Simulation summary

Within HSE06, AlB2-type HfB2 (space group P6/mmm, hexagonal) is found to have a density of states within about 0.2 eV of the Fermi level of 0.088 states/eV per atom. Within r²SCAN-L, In3GaP2Sb2 (space group C2/m, monoclinic) is found to have a density of states within about 0.2 eV of the Fermi level of 0.434 states/eV per atom. Within MS-B86bl, InGa2BSb4 (space group Pm, monoclinic) (+3% biaxial strain in the (001) plane, other dimensions held) (remark: doubtful: the average over energy may be far from the value at the Fermi level itself, and can even change the other way) is found to have a density of states within about 0.2 eV of the Fermi level of 0.062 states/eV per atom. Within LDA, BaGa2Al4 (space group Cmmm, orthorhombic) is found to have a density of states within about 0.2 eV of the Fermi level of 0.323 states/eV per atom.